r2SCAN run on rhombohedral Sn6LaSr (R-3m) finished: shortest Sn–Sn distance = 3.05 angstrom, La–Sn nearest-neighbor distance = 3.44 angstrom, Sr–Sn nearest-neighbor distance = 3.45 angstrom
r2SCAN run on cubic AlCuPdTi (F-43m) finished: Cu–Al nearest-neighbor distance = 2.64 angstrom, Pd–Al nearest-neighbor distance = 2.64 angstrom, Ti–Pd nearest-neighbor distance = 2.64 angstrom
r2SCAN run on rhombohedral RhCuS2 (R-3m) finished: Cu–S nearest-neighbor distance = 2.13 angstrom, Rh–S nearest-neighbor distance = 2.37 angstrom
r2SCAN run on monoclinic Hf5C4O (C2/m) finished: Hf–C nearest-neighbor distance = 2.24 angstrom, Hf–O nearest-neighbor distance = 2.37 angstrom